{"compound": "H2 Hf1 Se1", "space_group": "R3m, rhombohedral", "method": "BLYP", "lowest optical phonon frequency at Γ (imaginary shown as negative) [1/cm]": 152.3}
{"compound": "Ge1 In1 Sb1", "space_group": "Cm, monoclinic", "system": "at the lattice parameters of InGeBi", "method": "HSE", "N(E) within ~0.2 eV of EF [states/eV per atom]": 0.488, "avg. Fermi velocity vF [10⁵ m/s]": 9.509}
{"compound": "Pt2 Si2 Ti1 Zr1", "space_group": "P4̄m2, tetragonal", "system": "-2.4% equibiaxial strain in (100)", "method": "r²SCAN+D3(BJ)", "volume per atom [Å^3/atom]": 17.2}
{"compound": "LaNiGe", "space_group": "P-6m2", "method": "PET-OMat-S (machine-learned potential)", "bulk elastic modulus [GPa]": 82}
{"compound": "NaSe", "space_group": "P63/mmc", "method": "r²SCAN", "volume per atom [Å^3/atom]": 25.2}
{"compound": "Ca2 La1 Ni1 Sr1", "space_group": "P4/mmm, tetragonal", "system": "-1.5% equibiaxial strain in (100)", "method": "GGA-PBEsol", "remark": "without LO-TO splitting", "highest-frequency Γ mode without LO–TO splitting [1/cm]": 210}
{"compound": "stannite Cu2CdSnSe4", "space_group": "I-42m", "method": "LDA", "remark": "without LO-TO splitting", "highest-frequency Γ mode without LO–TO splitting [1/cm]": 228}
{"compound": "Ge3 Pb4 Si3", "space_group": "Imm2, orthorhombic", "method": "MACE-MPA-0 (machine-learned potential)", "bulk elastic modulus [GPa]": 44}
{"compound": "Al6 Co4 Mo1 W1", "space_group": "I4/mmm, tetragonal", "method": "GGA-PBEsol", "magnetic moment [μB per atom]": 0.02}
{"compound": "rock-salt magnesium selenide", "system": "under uniaxial strain of -1.5% in the [111] direction", "observed": "unstrained MgSe (zinc blende, F-43m): band gap 4.05 eV (300 K)", "method": "PBE0-1/3", "computed direct gap Eg,dir [eV]": 4.741}
{"compound": "As1 In6 P4 Sb1", "space_group": "Cm, monoclinic", "system": "-3% equibiaxial strain in (010)", "method": "r²SCAN", "longest Sb bond length in the first coordination shell [Å]": 2.731, "(010) out-of-plane strain [%]": 2.300}
{"compound": "Hf4 Rh1 Zn1", "space_group": "P4/mmm, tetragonal", "system": "+3% equibiaxial strain in (001)", "method": "TM", "N(E) within ~0.2 eV of EF [states/eV per atom]": 0.639, "E(ε) − E(0) [meV/atom]": 20.28, "average in-plane stress (σxx + σyy)/2 (tensile > 0) [GPa]": 5.730}